According to PET-OMAD-S (machine-learned potential), a neutral Ru-on-Mo antisite in MoRu (P-6m2) (36-atom cell, Ru-rich) has a formation energy of -0.3 eV. At the PBE+D3 level, a neutral vacancy on the strontium sublattice (V_Sr) in SrZn2Sb2 (P-3m1) (30-atom supercell, referenced to the pure elements) (remark: doubtful: it includes the strain energy of another functional's geometry) shows a formation energy of 3.2 eV. According to PBE, a neutral aluminum antisite on the nitrogen site (Al_N) in inverse perovskite Sc3AlN (40-atom supercell, referenced to the pure elements) (remark: doubtful: it includes the strain energy of another functional's geometry) has a formation energy of 10.3 eV. At the PBE level, a neutral native cobalt interstitial (Co_i) in Co2NiSi6 (P-3m1) (36-atom supercell, referenced to the pure elements) shows a formation energy of 0.0 eV.